Computed values

compound & symmetry & case & functional & remark & surface energy [J/m²] \\
\hline
(11-20) Sr$_2$Zn$_2$GeSn surface & P-6m2, No. 187 & 6.7 Å thick layer & r2SCAN+rVV10 & - & 1.09 \\
(11-20) ordered In$_{0.25}$Al$_{0.75}$Sb surface & R3m, No. 160 & 4.4 Å thick layer & DFT-HSE06 & - & 0.46 \\
CdAs2 & Pna21 & (100) surface, 10.3 Å film & DFT-PBEsol & - & 0.34 \\
(0 0 1) Y$_2$SiSe surface & I4$_1$/amd, No. 141 & 8.6 Å thick layer & DFT-r2SCAN & - & 0.75 \\
(1 0 0) BeHg$_3$S$_4$ surface & I-42m, No. 121 & 14.0 Å thick layer & PET-OMat-S (machine-learned potential) & - & 0.42 \\
(0 0 1) YWN$_2$ surface & Pnma, No. 62 & 15.6 Å thick layer & MACE-MPA-0 (machine-learned potential) & - & 1.83 \\
(0 0 1) SrBiAs surface & Cmcm, No. 63 & 6.5 Å thick layer & DFT-HSE06 & doubtful: it includes the strain energy of another functional's geometry & 0.56 \\
Rb2Te5 & C2/m & (110) surface, 20.2 Å film & sX-LDA & doubtful: it includes the strain energy of another functional's geometry & 0.17 \\
(0 0 1) ZrTaSi surface & I4/mmm, No. 139 & 7.3 Å thick layer & GAM & doubtful: it includes the strain energy of another functional's geometry & 1.87 \\
(1 0 1) Ti$_3$Ru$_2$Pt surface & P4/mmm, No. 123 & 8.8 Å thick layer & HISS & doubtful: it includes the strain energy of another functional's geometry & 2.68 \\
(1 0 0) TaRuCu$_2$ surface & I4/mmm, No. 139 & 3.6 Å thick layer & PET-MAD-S 1.6 (machine-learned potential) & - & 2.21 \\
(0 1 0) InAl$_2$N$_3$ surface & Cc, No. 9 & 9.7 Å thick layer & r2SCAN+D3(BJ) & - & 2.30 \\
(1 0 0) Cu$_8$In surface & I4/mmm, No. 139 & 7.8 Å thick layer & DFT-r2SCAN & - & 1.57 \\
Au2Cu2Sn & P4/mbm & (100) surface, 13.8 Å film & PET-OMat-S (machine-learned potential) & - & 0.89 \\
(11-20) CuAl$_4$ surface & R-3m, No. 166 & 11.2 Å thick layer & DFT-r2SCAN & - & 1.12 \\
(0 1 0) GeSi$_3$C$_3$Sn surface & Amm2, No. 38 & 13.8 Å thick layer & HISS & doubtful: it includes the strain energy of another functional's geometry & 1.82 \\
(1 1 0) Hf$_2$TaIr surface & P4/mmm, No. 123 & 6.9 Å thick layer & DFT-PBEsol & - & 2.27 \\
(0 1 0) PdSeI$_2$ surface & P-1, No. 2 & 12.8 Å thick layer & DFT-r2SCAN & doubtful: it includes the strain energy of another functional's geometry & 0.41 \\
(1 1 0) Y$_2$PdGa surface & P4/mmm, No. 123 & 7.4 Å thick layer & N12 & doubtful: it includes the strain energy of another functional's geometry & 1.27 \\
(1 0 0) Cd$_3$Zn$_2$SeTe$_4$ surface & Imm2, No. 44 & 8.8 Å thick layer & WC & doubtful: it includes the strain energy of another functional's geometry & 0.32 \\
ZrNbN & P4/nmm & (100) surface, 8.2 Å film & DFT-r2SCAN & - & 2.41 \\
(1 1 0) Sr$_2$AgBi surface & Fm-3m, No. 225 & 5.6 Å thick layer & DFT-HSE06 & doubtful: it includes the strain energy of another functional's geometry & 0.52 \\
YAsSe & Pnma & (010) surface, 3.9 Å film & DFT-HSE06 & doubtful: it includes the strain energy of another functional's geometry & 0.52 \\
(0 0 1) V$_2$Ru surface & Cmcm, No. 63 & 10.5 Å thick layer & MS1 & doubtful: it includes the strain energy of another functional's geometry & 3.05 \\
Ba5Ga & P4/mmm & (110) surface, 5.8 Å film & DFT (LDA) & doubtful: it includes the strain energy of another functional's geometry & 0.57 \\
(1 1 0) Ba$_4$CaAg surface & P4/mmm, No. 123 & 11.6 Å thick layer & r2SCAN+SOC & doubtful: it includes the strain energy of another functional's geometry & 0.35 \\
(11-20) PtB surface & P-3m1, No. 164 & 9.2 Å thick layer & DFT-r2SCAN & - & 1.89 \\
(1 0 0) Ti$_2$PtAl$_3$ surface & Cmmm, No. 65 & 9.5 Å thick layer & PET-OMAD-S (machine-learned potential) & - & 1.93 \\
RhCo4 & R-3m & (10-11) surface, 8.8 Å film & DFT (LDA) & doubtful: it includes the strain energy of another functional's geometry & 2.90 \\
(1 0 1) RhCu$_4$Zn$_5$ surface & P4/mmm, No. 123 & 5.8 Å thick layer & vdW-DF-cx & doubtful: it includes the strain energy of another functional's geometry & 2.22 \\
V11Ru & Immm & (001) surface, 6.2 Å film & DFT-r2SCAN & - & 2.93 \\
Mg3Ir2RhGa3 & P-62m & (10-10) surface, 18.8 Å film & DFT (LDA) & doubtful: it includes the strain energy of another functional's geometry & 1.91 \\